DFT results

Compound; Symmetry; Case; Method; Remark; Magnetic moment per atom [μB/atom]
In₄Au₅Co (010) surface; Cm; 8.8-Å-thick slab; r²SCAN; -; 0.2
U₂PN₂ (101̄1) surface; P3̄m1; 8.7-Å-thick slab; PBEsol; -; 0.5
Ir₄Fe₃Cr (100) surface; I4/mmm; 3.7-Å-thick slab; r²SCAN+SOC; doubtful; 1.1
AlFe₂Mo (110) surface; Fm3̄m; 6.1-Å-thick slab; PBEsol; not the ground state; 0.0
MnS₆F₂; C2/m; 2D form, 2-layer; HSE12s; not the ground state; 0.6
CoNiCu; P4mm; (110) surface, 5.2 Å film; HSE06; -; 0.9
Cr₂GdSi₂; I4/mmm; -; mBEEF; -; 2.6
CuNiCo₄; P3m1; -; SOGGA; -; 1.2